Computed values

Formula  Symmetry  Case  Theory  Remark  Substitution energy E_sub [eV]
TaW  P-1  Zr substituting for Ta (site 3 of 4), 1 in 16  GAM  -  0.94
Sc4Rh2PtGa  No. 166  point defect Al_Ga, sublattice concentration 1/4  PET-MAD-S 1.6 (machine-learned potential)  -  0.31
β-aluminum titanate  -  point defect In_Al, sublattice concentration 1/12  BEEF-vdW  doubtful: it includes the strain energy of another functional's geometry  4.58
Ga6AlAs5Sb2  P1  Te substituting for Sb (next to 3 Al and 1 Ga), 1 in 6  DFT-PBEsol  doubtful  -0.08